Simulation summary

* amorphous HfO2 with 6.7 OH per nm², reaction Hf(NMe2)4 → HfC8H24N4(H)* (in which the surface's O-H bond parts, with what it took from the surface in brackets; Hf(NMe2)4 = tetrakis(dimethylamido)hafnium) at a full inhibitor layer of ethanethiol (bound by EtSH + OH* → C2H5S* + H2O; 3.3 per nm²), less one molecule per cell,, 1.19 nm² cell, gas at 10 Pa: transition-state theory on ωB97M-V//r²SCAN+rVV10 (remark: not checked against measurements; one patch of a glass that a learned potential made; the product can fall back, so it assumes a further step that takes 1 s; with estimated vibrations) common logarithm of the net per-site reaction rate in s⁻¹ at 150 °C, competition from other reactions ignored 1.6, common logarithm of the net per-site reaction rate in s⁻¹ at 250 °C, competition from other reactions ignored -2.7, common logarithm of the net per-site reaction rate in s⁻¹ at 350 °C, competition from other reactions ignored -5.6